- L10 CoNi, initial space group P4/mmm: RPA@PBEsol (remark: doubtful: it includes the strain energy of another functional's geometry) formation energy 0.00 eV/atom
- VPtS2Se2 (space group Pm, No. 6): rev-vdW-DF2 formation energy -0.58 eV/atom
- ordered Cd2PdGa0.5Al0.5 (space group P-6m2, No. 187): r²SCAN formation energy -0.34 eV/atom
- PdAuSn intermetallic (space group F-43m, No. 216): RPA@r2SCAN formation energy -0.10 eV/atom
- Ni3Si (space group Fm-3m): RPA@PBEsol (remark: doubtful: it includes the strain energy of another functional's geometry) formation energy -0.31 eV/atom; vs expt.: Ni3Si (β', cubic, Pm-3m): formation enthalpy = -35.5 kcal/mol
- ScWCo intermetallic (space group Imma, No. 74): r²SCAN (remark: doubtful: it includes the strain energy of another functional's geometry) formation energy -0.02 eV/atom
- CuAgAl2S3Te (space group Cm, No. 8): r²SCAN formation energy -0.76 eV/atom
- PbMg2Se2Te (space group P3m1): PET-OMAD-S (machine-learned potential) formation energy -0.87 eV/atom
- CuAu2AgIn2 intermetallic (space group R3m, No. 160): PET-OMat-S (machine-learned potential) formation energy -0.06 eV/atom
- La2Y3ScS9 (space group P3m1): SevenNet-0+D3(BJ) (machine-learned potential) formation energy -2.14 eV/atom
- SnWSe4 (tin tungsten selenide) (space group P2/m, No. 10): revTPSS (remark: doubtful: it includes the strain energy of another functional's geometry) formation energy -0.29 eV/atom
- SnIBr2 (space group C2/m): MACE-MPA-0+D3(BJ) (machine-learned potential) formation energy -0.83 eV/atom
- Ag2InF5 (space group Cmcm): r²SCAN (remark: doubtful: it includes the strain energy of another functional's geometry) formation energy -1.95 eV/atom
- HfPtSnS6 (space group Cm): HSE06+D3(BJ) (remark: doubtful: it includes the strain energy of another functional's geometry) formation energy -0.96 eV/atom
- Au3Cu2 intermetallic (space group P-3m1, No. 164): MS2 (remark: doubtful: it includes the strain energy of another functional's geometry) formation energy 0.08 eV/atom
- CdAlF5 (space group Immm): PBEsol formation energy -2.91 eV/atom